{"compound": "rhombohedral CoPt2Pd", "space_group": "R-3m, rhombohedral", "system": "(11-20) facet, 6.8 Å thick", "method": "HSE12", "net moment [μB per atom]": 0.86}
{"compound": "CrPd4", "space_group": "I4/m", "system": "(110) surface, 12.9 Å film", "method": "r2SCAN", "remark": "not the ground state", "net moment [μB per atom]": 0.68}